BeThAsN (space group P4/nmm) / HSE06+D3 / calculated direct gap E$_{g}$^dir: 1.15 eV / volumetric mass density: 8.35 g/cm³
Re$_{3}$W$_{3}$Zr$_{2}$Y (space group P$\bar{3}$m1), (0001) face, alternative termination / DFT-r2SCAN / surface energy per unit area: 2.41 J m⁻²
rock-salt calcium selenide / the study of doping limits (r²SCAN, against HSE06's band edges) / p-type doping limit relative to the valence band maximum: -0.58 eV / n-type doping limit below the conduction band minimum: -1.22 eV
Ga$_{4}$PdSc (space group Cmcm) / DFT-r2SCAN / formation energy: -0.52 eV/atom